DFT results

| compound | symmetry | case | method | computed Eg(surface) [eV] |
|---|---|---|---|---|
| monoclinic Na₂Zn(OH)₄ | P2₁/c | (10-1) facet, outermost layer NaO, subsurface H | r2SCAN meta-GGA | 3.80 |
| monoclinic Sr₂CoF₆ | P2₁/c | (10-2) facet, outermost layer F, subsurface F and Sr | r²SCAN+U | 3.91 |
| rhombohedral GaRhF₆ | R-3 | (01-12) facet, outermost layer F, subsurface 2 F | r2SCAN meta-GGA | 1.36 |
| cotunnite (PbCl₂) | - | (100) facet, outermost layer Cl, subsurface Pb and Cl | r²SCAN+rVV10 | 3.70 |
| Ba2CaTe3 | P-3m1 | (10-11) surface, ending in half a plane of Te over Ba, Te and Ca | r²SCAN+rVV10 | 1.61 |
| hexagonal VSe | P6₃/mmc | (10-12) facet, outermost layer Se, subsurface 2 V | r2SCAN meta-GGA | 0.73 |
| spinel MgCr₂O₄ | - | (110) facet, outermost layer half a layer of O, subsurface half a layer of Cr, half a layer of O and MgCrO₂ | r²SCAN+U | 1.70 |
| monoclinic C₁₆H₆O₈Zn₂ | C2/c | (10-1) facet, outermost layer O, subsurface CO and H | r²SCAN+rVV10 | 1.69 |
| trigonal CaAl₂Ge₂O₈ | P-3 | (0001) facet, outermost layer half a layer of Ca, subsurface 3 O | r2SCAN meta-GGA | 4.50 |
| monoclinic AlVO₄ | C2/m | (100) facet, outermost layer O, subsurface V | r2SCAN meta-GGA | 2.20 |
| alpha-MnSO₄ | - | (001) facet, outermost layer half a layer of Mn, subsurface O | r²SCAN+U | 3.47 |
| monoclinic EuMoO₄F | P2₁/c | (010) facet, outermost layer O, subsurface O | r2SCAN meta-GGA | 0.78 |
| rhombohedral Ba₂NiTeO₆ | R-3m | (01-12) facet, outermost layer Ba, subsurface O | r²SCAN+U | 3.15 |
| hexagonal SrBi₂O₆ | P6₃/mcm | (10-12) facet, outermost layer O, subsurface O and Bi | r2SCAN meta-GGA | 1.30 |
| Ag6BiF12 | P-1 | (001) surface, ending in F over Ag and F | r2SCAN meta-GGA | 0.26 |
| MgNb2O4 | Pbcm | (011) surface, ending in half a plane of Nb over 2 O | r2SCAN meta-GGA | 0.44 |